| Compound | System | Method | Remark | Average reaction energy per adsorbate (uncoated surface and gas as reference, negative = favourable) [eV] |
|---|---|---|---|---|
| bare (1$\bar{1}$02)-oriented α-Al$_2$O$_3$ substrate | ordered monolayer of the phosphonic acid C10H6F17O3P (R-PO(OH)2 → RPO3H* + H*, R = 1H,1H,2H,2H-perfluorodecyl, H* on a surface anion), 2.74 molecules per nm², 2 per cell | optB88-vdW on rev-vdW-DF2 geometries | not checked against measurements; protons moved, so the layer isn't quite the equation's product | -5.22 |
| uncoated rutile-phase TiO$_2$(110) | ordered monolayer of the thiol C6HF5S (R-SH → RS* + H*, R = pentafluorophenyl, H* on a surface anion), 2.09 molecules per nm², 2 per cell | r2SCAN+rVV10 on rev-vdW-DF2 geometries | not checked against measurements; sensitive to the slab's thickness | -1.57 |
| clean wurtzite ZnO(10$\bar{1}$0) | ordered monolayer of the sulfonic acid C6H6O3S (R-SO3H → RSO3* + H*, R = phenyl, H* on a surface anion), 3.98 molecules per nm², 2 per cell | BEEF-vdW on rev-vdW-DF2 geometries | not checked against measurements | -2.41 |
| (0001) face of bare rhenium | ordered monolayer of the phosphonic acid C8H19O3P (R-PO(OH)2 → RPO3H* + ½ H2, R = octyl), 4.36 molecules per nm², 2 per cell | optB88-vdW on rev-vdW-DF2 geometries | not checked against measurements | -3.20 |